Calculated properties

Formula & Case & Functional & Remark & Result \\
\hline
bare TiN(100) & reaction [C6H13S]* + Mo(CO)6 → [C6H13S]Mo(CO)5* + CO at a full inhibitor layer of hexanethiol (bound by HexSH → C6H13S* + ½ H2; 5.6 per nm²), 1.78 nm² cell, gas at 10 Pa & transition-state theory on rev-vdW-DF2//r²SCAN+rVV10 & not checked against measurements; from a constrained structure, not a true saddle; its electronic state is in doubt; the final products' energy is unknown; with estimated vibrations & log10(net TOF / s⁻¹) at 150 °C, without competing reactions -72.7; log10(net TOF / s⁻¹) at 250 °C, without competing reactions -59.2; log10(net TOF / s⁻¹) at 350 °C, without competing reactions -49.9 \\
pristine W(110) & triisobutylaluminium adsorbed on a full inhibitor layer of butanethiol (bound by BuSH → C4H9S* + ½ H2; 6.1 per nm²), A = 1.48 nm², P = 10 Pa & transition-state theory on optB88-vdW//r²SCAN+rVV10 & not checked against measurements; with estimated vibrations & log10(equilibrium coverage) of the molecularly adsorbed species at 250 °C, as a fraction of sites and with reactions neglected -8.9 \\
amorphous HfO2 with 6.7 OH per nm² & reaction Hf(NMe2)4 → HfC8H24N4(H)* (in which the surface's O-H bond parts, with what it took from the surface in brackets; Hf(NMe2)4 = tetrakis(dimethylamido)hafnium) at a full inhibitor layer of benzotriazole (bound by benzotriazole + OH* → C6H4N3* + H2O; 4.2 per nm²), 1.19 nm² cell, gas at 10 Pa & transition-state theory on ωB97M-V//r²SCAN+rVV10 & not checked against measurements; a product has no bond to the surface, and might desorb; includes a rearrangement of the surface; one patch of a glass that a learned potential made; other bonds change too; the inhibitors move aside, over an unknown barrier; with estimated vibrations & log10 of the backward rate constant (s⁻¹) at 250 °C -6.4 \\